## IrPtO4 (iridium platinum oxide) (P-3m1, #164), -1.6% biaxial strain in the (0001) plane
PBE+D3(BJ) results
lattice constant a: 3.094 Å
lattice constant c: 8.518 Å

## Al3 As2 Ga3 Sb4 (Cm, #8), Sn atom occupying a Sb lattice site (site 4 of 4), 25% Sn-doped
PBEsol results
lattice constant a: 22.22 Å
lattice constant b: 4.195 Å
lattice constant c: 7.314 Å
mean distance from the doped site to its 4 nearest neighbours: 2.624 Å
change in volume per atom: -0.106 %